Simulation summary

A substitutional Cl impurity at the C site in C₂TiW (space group R3̄m) (site fraction 1/26) was studied in LDA, where its energy of substitution equals 1.24 eV.
The (010) surface of monoclinic Ga2S3 (space group Cc) (13.1 Å film) was studied in HSE06@PBE, where its electron affinity equals 4.13 eV.
the MgN₂Sn(112̄0) surface (space group P3m1) (film thickness 3.5 Å) was studied in GGA-PBE, where its VBM depth below vacuum equals 5.53 eV.
Within RPBE+D3, the Au₄F₃N₃(100) surface (space group C2) (film thickness 17.9 Å) (remark: doubtful: it includes the strain energy of another functional's geometry) is found to have a specific surface energy of 1.09 J/m².
the wurtzite InN(101̄0) surface (space group P6₃mc) (film thickness 6.2 Å) was studied in GGA-PBEsol, where its electron affinity equals 4.54 eV. In the lab, InN (P63mc) shows an electron affinity of 5.8 eV.
Within GGA-PBE, a neutral N-site vacancy (site 6 of 8) in ordered Si₂.₅Ge₀.₅N₄ (space group Pm) (28-atom supercell) is found to have an average outward breathing displacement of the defect's nearest neighbours of -0.103 Å and a maximum host-atom displacement of 0.215 Å.
Pb2TiVO6 (space group P4/mmm) was studied in WC, where its density of electronic states g(E) within roughly 0.4 eV on either side of the Fermi level equals 0.259 states/eV per atom.
The (110) surface of Fe2CoNi (space group P4/mmm) (6.2 Å film) was studied in GGA-PBE, where its E_vac − EF equals 4.77 eV.